DFT results

formula	case	functional	remark	binding energy (positive if bound) relative to a free NH radical, charge 0 before and after [eV]	binding energy (positive if bound) relative to a free NH radical, Fermi level at the VBM of Si<sub>0.5</sub>Ge<sub>0.5</sub> [eV]	binding energy (positive if bound) relative to a free NH radical, Fermi level at mid-gap of Si<sub>0.5</sub>Ge<sub>0.5</sub> [eV]	E<sub>bind</sub> (> 0 for bound) with respect to free NH•, E<sub>F</sub> at CBM(Si<sub>0.5</sub>Ge<sub>0.5</sub>) [eV]
O vacancy with added NH near the interface of SiO2 on Si0.5Ge0.5(001) strained to Si	in the Si<sub>0.5</sub>Ge<sub>0.5</sub>, 0.3 Å away from interface 1	r²SCAN	one site in one model; not checked against measurements	6.21	6.21	6.21	6.21